Formula & Space group & Functional & ΔH$_{f}$ [eV/atom] & experimental value \\
\hline
BeB$_{4}$ & Pnnm, no. 58 & PBE & 0.13 & BeB4 (phase not stated): formation enthalpy = -20.8 kcal/mol (298 K) \\
InPd$_{6}$Sm & P4/mmm, no. 123 & r2SCAN & -0.66 & - \\